Simulation summary

With r2SCAN meta-GGA, we obtain for a Ga atom (bonded to 4 O; 3.38 Å from the defect) at an O vacancy (charge 0; the missing O was bonded to 1 In, 1 Ga and 2 Zn; nearest metals In at 1.6 Å, Zn at 1.8 Å, Ga at 2.3 Å, Zn at 2.8 Å and Ga at 3.4 Å) in a-InGaZnO4 (cooling rate 270 K/ps) (remark: such values missed their lab check; a learned potential made the glass) a quadrupole coupling C_Q of ⁷¹Ga of 18.4 MHz and a field-gradient asymmetry η of 0.29. Calculations on the isolated neutral Cl–Ca diatomic system (lowest potential curve found, separated-atom asymptote set to zero) with scalar-relativistic ωB97M-V (remark: not checked against measurements) yield an interaction energy (0.45 Å apart) of 1050.6 eV, an interaction energy (0.5 Å apart) of 793.9 eV, an interaction energy (0.6 Å apart) of 485.4 eV, an interaction energy (0.7 Å apart) of 318.0 eV, an interaction energy (0.8 Å apart) of 206.7 eV and an interaction energy (0.9 Å apart) of 132.1 eV. With HSE06 hybrid DFT, we obtain for N on the Al site in aluminum nitride (μ_tot(q = -1) = 1 μB, μ_tot(q = -2) = 2 μB) a transition level above valence band (-1/-2) of 3.40 eV and a transition level below conduction band (-1/-2) of 2.20 eV. Calculations on the dissociative attachment process e + MnOBr2 → O⁻ + MnBr2 in the gas phase with CCSD(T)//ωB97X-D3(BJ) (remark: not checked against measurements; some of this molecule's thresholds have a large triples correction; spin-contaminated) yield a thermochemical threshold energy at 0 K of 1.00 eV. With r2SCAN+rVV10, we obtain for the reaction H2(g) + CH3* → H* + CH4(g) (exchange with a surface group; the molecule's H atom bonds to the surface group's C atom, and the rest of the molecule stays on the surface) at a surface Ga atom on otherwise pristine GaP(001)-2×4 in the mixed-dimer model (with an H-terminated P neighbour, 2.36 nm² supercell) (remark: not checked against measurements) an activation barrier (from the adsorbed state) of 1.73 eV, a transition-state energy (relative to the separated reactants) of 1.68 eV, a reverse barrier (from the adsorbed products) of 2.19 eV and an overall barrier (largest rise from any state to a later one, desorption included) of 1.73 eV. With r2SCAN+rVV10, we obtain for perovskite CaTiO3:La,Al (1 La_Ca + 1 Al_Ti per 8 f.u.) (single SQS, zero stress, space group P1, pseudocubic axes with a ≤ b ≤ c) (remark: this method missed its lab check; the cell is polar, so this may be a frozen ferroelectric's response) a soft-mode frequency along a of 53 cm-1, a soft-mode frequency along b of 53 cm-1, a soft-mode frequency along c of 61 cm-1, a soft-mode share of the ionic permittivity along a of 0.10, a soft-mode share of the ionic permittivity along b of 0.64 and a soft-mode share of the ionic permittivity along c of 0.37. With rev-vdW-DF2, we obtain for *OSiO → *SiO + *O over Mo(110) (remark: this method missed its lab check) an activation barrier from the adsorbed reactant of 0.18 eV. With DFT (PBEsol), we obtain for a Br interstitial in cubic diamond (carbon) (ground-state configuration along the migration path) (remark: the same calculation in r2SCAN missed its lab check) a lowest principal value of the elastic dipole (positive if it expands the crystal) (charge +1, Fermi level at the valence band top) of 46.2 eV, a middle principal value of the elastic dipole (positive if it expands the crystal) (charge +1, Fermi level at the valence band top) of 48.3 eV and a highest principal value of the elastic dipole (positive if it expands the crystal) (charge +1, Fermi level at the valence band top) of 98.8 eV.